dissociative electron attachment to gas-phase MoHF yielding MoF⁻ + H / r2SCAN-D4//ωB97X-D3(BJ) (remark: not checked against measurements; a ground state's spin is unsure) / reaction threshold energy from thermochemistry at 0 K 1.92 eV
the gas-phase dissociative electron attachment e⁻ + Nb(SiH3)Cl4 → NbCl4 + SiH3⁻ / PBE0-D3(BJ)//ωB97X-D3(BJ) (remark: not checked against measurements) / reaction threshold energy from thermochemistry at 0 K 0.07 eV